First-principles data

Q: What does DFT-r2SCAN give for Ag2CrFeO4 (space group C2, no. 5)?
A: The maximum local spin moment is 4.120 μB.

Task: estimate the PBE+U result for Ta2VO6 (space group P42/mnm, no. 136) (spins ferromagnetic).
Answer: maximum local spin moment 2.415 μB

Q: What does PBE+U give for cubic SrMn7O12?
A: The maximum local spin moment is 4.020 μB.

Task: estimate the DFT (LDA) result for GaCoO3 (space group Pm-3m, no. 221) (remark: doubtful).
Answer: maximum local spin moment 1.076 μB

Q: What does DFT-r2SCAN give for CuAgCr2Ti2S8 (space group Imm2, no. 44) (+3% uniaxial strain along [100], other dimensions held)?
A: The maximum local spin moment is 3.020 μB, the E(ε) − E(0) is 6.910 meV/atom and the tension-positive uniaxial stress is 4.144 GPa.

Q: What does PBE+U give for Li3VO4 (space group Pmn21)?
A: The maximum local spin moment is 0.000 μB.

Task: estimate the DFT-r2SCAN result for Ca3CoNb2O9 (space group P1, no. 1).
Answer: maximum local spin moment 2.680 μB

Q: What does DFT-PBEsol give for NiAs-type MnSe (space group P63/mmc) (-1% uniaxial strain along [1-100])?
A: The maximum local spin moment is 3.908 μB.

Q: What does DFT-PBE give for Fe21In2P6 (space group Fm-3m, no. 225)?
A: The maximum local spin moment is 2.940 μB.

Task: estimate the PBE+U result for Rb3CrF6 (space group I4/mmm, no. 139).
Answer: maximum local spin moment 2.868 μB

Q: What does DFT-HSE06 give for PbCaRu2O6 (space group I-42m, no. 121)?
A: The maximum local spin moment is 1.425 μB.

Q: What does PBE+U give for Rb2CuNiF6 (space group Fm-3m, no. 225)?
A: The maximum local spin moment is 1.800 μB.